First-principles data

Compound	Symmetry	Case	Theory	Work function [eV]
orthorhombic ordered Mg0.6Zn0.4	Immm	(100) surface plane, 6.6 Å thick film	DFT (r2SCAN)	3.96